Calculated properties

| Formula | Space group | Functional | Result |
|---|---|---|---|
| tetragonal TiIn3 | I4/mmm | r2SCAN | elastic constant (C11) 136 GPa; elastic constant (C12) 76.1 GPa; elastic constant (C13) 45.7 GPa; elastic constant (C33) 140 GPa; elastic constant (C44) 44.7 GPa; elastic constant (C66) 72.0 GPa |
| monoclinic Ca2Cu2Sn | C2/c | r2SCAN | elastic constant (C46) 1.8 GPa |
| Ni2B | C2/m | r2SCAN | elastic constant (C44) 147 GPa; elastic constant (C55) 103 GPa; elastic constant (C66) 102 GPa; elastic constant (C15) 23.8 GPa; elastic constant (C25) -11.0 GPa; elastic constant (C35) -12.2 GPa |
| orthorhombic Ba4Te3Se | Pmmm | r²SCAN+rVV10 | elastic constant (C11) 59.1 GPa; elastic constant (C12) 9.7 GPa; elastic constant (C13) 33.5 GPa; elastic constant (C22) 82.1 GPa; elastic constant (C23) 9.8 GPa; elastic constant (C33) 59.3 GPa |